First-principles data

L12 AgCu3 (Pm-3m), (111) surface, 8.6 Å film by r2SCAN → work function 4.71 eV
SrRhGa3(100) slab (#107), 13.0-Å-thick slab by PBEsol (remark: doubtful: the cell's symmetry or starting geometry may have kept it from a lower structure) → work function 3.55 eV
Fe3Si4 (C2/m), (010) surface, 9.0 Å film by MS1 → work function 4.55 eV
BaCa3Pd(10-10) slab (#194), 7.0-Å-thick slab by r²SCAN+SOC → work function 2.59 eV
TiRh2(100) slab (#65), 7.6-Å-thick slab by PBEsol → work function 4.59 eV
D03 Ta3W (Fm-3m), (110) surface, 6.9 Å film by HSE12 → work function 4.96 eV
C14 Laves phase BaMg2(10-10) slab, 5.7-Å-thick slab by N12 → work function 2.14 eV
Zr6FeCo5(010) slab (#65), 20.0-Å-thick slab by BEEF-vdW → work function 4.08 eV
FeAl6Ge2 (P-62m), (10-10) surface, 5.8 Å film by HSE12 (remark: doubtful) → work function 3.95 eV
Ni2TeSe3 (#166), 2D sheet, layer count 2 by rVV10 → work function 5.02 eV
BaSr2Ca4(11-20) slab (#156), 4.0-Å-thick slab by AM05 → work function 1.21 eV
V5W4Ru, (101) slab, approx. thickness: 9 Å, orientation: {510} (parent cubic basis), substitution: Nb for outermost V by HISS → work function 3.74 eV
HfAg, (001) slab, thickness ~13 Å, Ta replacing the outermost Hf atoms by LDA → work function 4.74 eV
Ru2CoNiGe4(010) slab (#8), 9.3-Å-thick slab by HSE06 → work function 4.81 eV
Ca2Sn2AsP(110) slab (#99), 11.8-Å-thick slab by BEEF-vdW → work function 4.04 eV
TaW5(100) slab (#12), 4.8-Å-thick slab by r2SCAN → work function 4.12 eV
Rh8Pt, (110) film, about 11 Å thick ({100} on the underlying cubic axes), with Co for the outermost Rh by EV93 → work function 3.76 eV
FePt2(10-10) slab (#194), 14.9-Å-thick slab by HSEsol → work function 4.64 eV
CaNiIn2(001) slab (#63), 11.3-Å-thick slab by AM05 → work function 3.79 eV
Mg3Au4Zn(110) slab (#123), 11.5-Å-thick slab by vdW-DF2 → work function 4.49 eV
Zn4Al3(0001) slab (#176), 6.9-Å-thick slab by HSE06 → work function 4.14 eV
LaCo2Ga5(100) slab (#71), 7.9-Å-thick slab by r2SCAN → work function 4.39 eV
LaCoIrGe2 (I-4m2), (100) surface, 6.1 Å film by PBEsol → work function 3.85 eV
SrPt2Ge(10-10) slab (#194), 3.8-Å-thick slab by HSE06 (remark: doubtful) → work function 4.57 eV
Mg2ScSn3(100) slab (#65), 9.0-Å-thick slab by PBEsol → work function 3.90 eV
La8Al2Ge (C2/m), (001) surface, 20.1 Å film by r2SCAN → work function 2.71 eV
CaLa2P, (11-20) film, about 8 Å thick (on the ordered crystal's own axes) by PBEsol → work function 2.80 eV
CrB-type MnB(100) slab, 8.7-Å-thick slab by LDA → work function 4.66 eV
Pt, (111) slab, thickness ~9 Å, Pd replacing the outermost Pt atoms by LDA → work function 5.59 eV
Zr2NbAg, (110) film, about 7 Å thick, with Au for the outermost Ag by LDA → work function 3.93 eV
MgScPd4Sn2 (R-3m), (11-20) surface, 9.1 Å film by HSE06 → work function 4.06 eV
Mg4PdAl(100) slab (#97), 13.4-Å-thick slab by PBEsol → work function 3.52 eV